Ge2SO3 (Cm)
functional: DFT (LDA)
remark: doubtful: it includes the strain energy of another functional's geometry
formation energy referenced to the P63mc phases of GeS2 and GeO2: 104.1 meV per atom

monoclinic GeSO (#8)
functional: BEEF-vdW
formation energy referenced to the P63mc phases of GeS2 and GeO2: 91.83 meV per atom